Calculated properties

C on Si's site near the interface of SiO2 on the polar faces of 4H-SiC (model 3), 3.2 Å into the 4H-SiC from interface 1, the Si face, (0001), of 4H-SiC against SiO2, at a site bonded to 4 C by TASK (remark: one site in one model; shallow levels aren't counted) → stable charge state q at EF = EV (4H-SiC) 0.00 e, q(EF = EC), 4H-SiC -1 e